Compound	System	Functional	Remark	Quadrupole coupling C_Q of ¹⁷O [MHz]
amorphous InGaZnO4 (cooled at 3 K/ps)	O atom (bonded to 1 In, 1 Ga and 1 Zn; to 2 In, 1 Ga and 1 Zn without the defect; 2.91 Å from the defect) at an O vacancy holding two H (charge 0; as two H on metals; the missing O was bonded to 1 In, 1 Ga and 1 Zn; nearest metals Zn at 2.1 Å, In at 2.1 Å, Zn at 2.7 Å, Ga at 3.0 Å and Ga at 3.1 Å)	HSE06 on r²SCAN geometries	such values missed their lab check; a learned potential made the glass	5.77